Calculated properties

compound & symmetry & system & functional & remark & result \\
\hline
thermal atomic layer deposition of ruthenium on Ru(0001) with (ethylbenzene)(1,3-butadiene)ruthenium (EBBDRu) followed by O$_3$ and then H$_2$ & - & doses: 10 Pa for 2 s then 100 Pa for 10 s then 100 Pa for 10 s, with 5 s purges, PhEt: ethylbenzene & a mean-field microkinetic model on RPBE//rev-vdW-DF2 (worse than guessing on published processes) & this model missed its lab check; the precursor already loosens a ligand as it lands; the model has no sink for the precursor's carbon, so any that stays limits growth; near this end, the cycles swing, perhaps falsely, and their mean is taken & T$_{min}$ of the ALD window (scan range 50–400 °C) 175 °C \\
low-density non-crystalline InGaZnO$_4$ (mass density 5.24 g/cm³) & - & In atom (bonded to 4 O; 3.37 Å from the defect) at interstitial H (charge -1; as H on metal; nearest metals Zn at 1.7 Å, Zn at 1.8 Å, In at 3.1 Å, In at 3.4 Å and Zn at 3.7 Å) & DFT-r2SCAN & such values missed their lab check, which had only other elements; a learned potential made the glass; the structure isn't a minimum in HSE06; usually not the lowest form at this charge; includes a lasting rearrangement of the glass & ¹¹⁵In quadrupolar coupling constant C_Q -331 MHz; asymmetry parameter of the nuclear quadrupole interaction 0.58 \\
bare Si(100) with tilted surface dimers in a p(2×2) arrangement & - & etch step (*Si)2(*SiCl)SiCl → the surface without it + SiCl2(g) (SiCl2 leaving, with its neighbour's Cl; once the site has reacted with 1 Cl2), surface unit cell of 1.18 nm² & HSE06-D3(BJ)//r²SCAN+rVV10 & r2SCAN+rVV10 missed its lab check on barriers; for the first to leave a perfect terrace; it's only for a move to another site; the saddle may be that of another motion & forward activation energy 3.83 eV; activation energy of the reverse reaction, measured from the adsorbed products 0.89 eV; highest overall barrier between any state and a later state, with the desorption step counted 5.75 eV \\
a-SiO$_2$ (4.1 F/nm²) & - & etch step (*O)2SiF2 + HF(g) + NH3(g) → (*O)SiF3 + *OH + NH3(g) (HF breaking the Si-O back bond, with NH3 as the proton's relay), at the Si atom initially bonded to two F (1.56, 1.58 Å) and two O (1.60, 1.61 Å), 1.61 Å bond cleaved, 1.45 nm² surface cell & rev-vdW-DF2//r²SCAN+rVV10 & r2SCAN+rVV10 missed its lab check on barriers; a barrierless path may exist; a higher saddle may lie on the way; one patch of a glass that a learned potential made; one site of one small amorphous model; the saddle covers only a later part of the step; the saddle covers only part of the step; the surface is metastable, as it has a lower form & activation energy of the reverse reaction starting from the adsorbed products 0.05 eV \\
the reaction AlH(CH3)2* + TaBr5* → AlH(CH3)2Br* + TaBr4* on Al-terminated Al3Ta(110) & - & - & rev-vdW-DF2 & this method puts whole depositions too far uphill & reaction energy relative to isolated adsorbed species, without coadsorbate interactions -0.93 eV \\
gas-phase dissociative ionization e⁻ + ZrCl3(OiPr) → ZrCl3 + OiPr⁺ (rearranged) + 2 e⁻ & - & - & PBE0-D3(BJ)//ωB97X-D3(BJ) & not checked against measurements & thermodynamic threshold (T = 0 K) 10.61 eV \\
amorphous HfO$_2$ surface bearing 6.7 OH groups per nm² & - & reaction O-H* + HfCl4 → O-HfCl3* + HCl at a full inhibitor layer of benzenethiol (bound by PhSH + OH* → C6H5S* + H2O; 4.2 per nm²), 1.19 nm² surface unit cell & optB88-vdW//r²SCAN+rVV10 & not checked against measurements; one patch of a glass that a learned potential made; other bonds change too & ΔE$_r$ for non-interacting reactants going to non-interacting products 0.52 eV \\
amorphous indium gallium oxide with an atomic In:Ga ratio of 1:1 & - & O atom (bonded to 1 In and 2 Ga; to 1 In and 3 Ga without the defect; 2.71 Å from the defect) at an O vacancy holding one H (charge +1; as H on metal; the missing O was bonded to 1 In and 2 Ga; nearest metals Ga at 1.7 Å, In at 2.2 Å, Ga at 2.8 Å, In at 3.4 Å and Ga at 3.6 Å) & DFT-r2SCAN & such values missed their lab check; a learned potential made the glass; includes a lasting rearrangement of the glass & ¹⁷O QCC (C_Q) 5.36 MHz; asymmetry parameter of the nuclear quadrupole interaction 0.24 \\
reaction MoO2(acac)2(g) + chd(g) → Mo(s) + C6H6(g) + 4 CH3CHO(g) + 2 CO(g) & - & acac: acetylacetonate, chd: 1,3-cyclohexadiene & RPBE//rev-vdW-DF2 & this method missed its lab check, putting depositions too far uphill & electronic reaction energy ΔE$_r$ 3.73 eV; ΔG$_{rxn}$ (200 °C, each gas at 1 bar) -0.68 eV; ΔG$_{rxn}$ (300 °C, each gas at 1 bar) -1.50 eV; ΔG$_{rxn}$ (400 °C, each gas at 1 bar) -2.32 eV \\
surface product of Ru(CpEt)2 + O-H* → O-Ru(CpEt)* + HCpEt on a-TiO$_2$ with 4.1 OH sites per square nanometer & - & H2 adsorbed, 1.46 nm² surface unit cell & optB88-vdW//r²SCAN+rVV10 & not checked against measurements; includes a rearrangement of the surface; one patch of a glass that a learned potential made; the adsorbed molecule has a nearly broken bond & ΔE$_{ads}$ for the molecularly adsorbed state (negative = stable) -0.26 eV \\
MoP$_4$ (molybdenum tetraphosphide) & C2/c & DFT-r2SCAN optimised structure, a$_0$ < c$_0$ < b$_0$ & r²SCAN + Boltzmann transport with a constant mean free path & this method missed its lab check; its Fermi surface is small, so slight doping could change this greatly; a component's sign depends on the scattering that is assumed; the bands' parts of the mean Hall coefficient nearly cancel, so unequal scattering could change even its sign & direction-averaged ordinary low-field Hall coefficient R$_H$ at 295 K (negative for electrons) -47.4 ×10⁻¹⁰ m³/C \\
reaction 2 CuAl2(s) + Al(CH3)2Cl(g) → 2/3 Al4C3(s) + 1/3 AlCl3(s) + 2 CuAl(s) + 3 H2(g) & - & - & RPBE//rev-vdW-DF2 & this method missed its lab check, putting depositions too far uphill & electronic reaction energy ΔE$_r$ 1.03 eV; ΔG$_{rxn}$ (200 °C, each gas at 1 bar) 0.04 eV; ΔG$_{rxn}$ (300 °C, each gas at 1 bar) -0.05 eV; ΔG$_{rxn}$ (400 °C, each gas at 1 bar) -0.16 eV \\